Computed values

We ran LAK on r²SCAN geometries on an O atom (bonded to 1 In, 1 Ga and 1 Zn; 3.56 Å from the defect) at interstitial H (charge +1; as a hydroxyl; nearest metals Zn at 2.5 Å, In at 2.7 Å, Zn at 2.8 Å, Ga at 3.0 Å and Zn at 3.0 Å) in amorphous phase of In-Ga-Zn-O with 1:3:2 cation stoichiometry (remark: such values missed their lab check; a learned potential made the glass) and found that its ¹⁷O QCC (C_Q) is 3.18 MHz.

When an O atom (bonded to 2 In and 1 Zn at 1.94 to 2.19 Å) in amorphous In-Zn oxide (In:Zn = 1:3) (defect-free, quenched sample 2) is calculated with r²SCAN with semicore states (remark: such values missed their lab check; a learned potential made the glass), the ¹⁷O QCC (C_Q) is 2.84 MHz.

When an O atom (bonded to 2 In, 1 Ga and 1 Zn; to 1 In, 1 Ga and 2 Zn without the defect; 3.08 Å from the defect) at an O vacancy (charge +2; the missing O was bonded to 2 In and 1 Ga; nearest metals In at 2.2 Å, In at 2.5 Å, Ga at 3.0 Å, Ga at 3.1 Å and In at 3.3 Å) in amorphous phase of In-Ga-Zn-O with 3:1:2 cation stoichiometry is calculated with r²SCAN (remark: such values missed their lab check; a learned potential made the glass; includes a lasting rearrangement of the glass), the ¹⁷O QCC (C_Q) is -1.71 MHz and the quadrupolar asymmetry is 0.68.

When an O atom (bonded to 2 Ga and 2 Zn at 1.86 to 2.33 Å) in amorphous Ga-Zn oxide (Ga:Zn = 2:1) (defect-free, quenched sample 1) is calculated with r²SCAN with semicore states (remark: such values missed their lab check; a learned potential made the glass), the ¹⁷O QCC (C_Q) is -3.96 MHz.